Ge4Hf2Mo3 (100) (No. 14) (12.8-Å-thick slab) was studied in r²SCAN+D3(BJ), where its workfunction equals 4.55 eV.
The Vac(Mo)× defect (site 2 of 2) in Mo2S7Ta2Te (No. 156) (36-atom supercell, referenced to the pure elements) was studied in r²SCAN+rVV10 (remark: doubtful: it includes the strain energy of another functional's geometry), where its defect formation energy equals 6.26 eV.
Hf4Ru7Si6 (Im-3m) was studied in HSE03, where its electronic DOS in a window of about ±0.4 eV centered on the Fermi energy equals 0.328 states/eV per atom.
Within r²SCAN+D3(BJ), Ag8CuLa10Zn (No. 139) is found to have an electronic DOS in a window of about ±0.4 eV centered on the Fermi energy of 0.970 states/eV per atom.
Within DFT-PBEsol, Br2TaTe2 (010) (No. 12) (12.5-Å-thick slab) is found to have a mean distance to the closest neighbouring atom of 2.655 Å, an extent of the slab's atomic coordinates along the surface normal of 12.39 Å and a shortest interatomic distance of 2.452 Å.
K substituting for Ba (10-fold site) in BaIrO3 (C2/c) (1 in 6) was studied in vdW-DF2 (remark: doubtful: it includes the strain energy of another functional's geometry), where its substitution energy E_sub equals 3.03 eV.
I substituting for Te in La5Co2Te (Fmmm) (1 in 4) was studied in DFT-r2SCAN, where its electronic DOS in a window of about ±0.4 eV centered on the Fermi energy equals 0.966 states/eV per atom.
Within SCAN, the W(Ti) defect in TiV2 (No. 227) (sublattice concentration 1/8) (remark: doubtful: it includes the strain energy of another functional's geometry) is found to have a substitution energy E_sub of -0.64 eV.